DFT results

We ran r2SCAN+U+rVV10 on CuPdSi2O6 (space group Pmna) and found that its ρ is 4.58 g/cc and its energy above the lowest-energy combination of other phases is 133 meV/atom.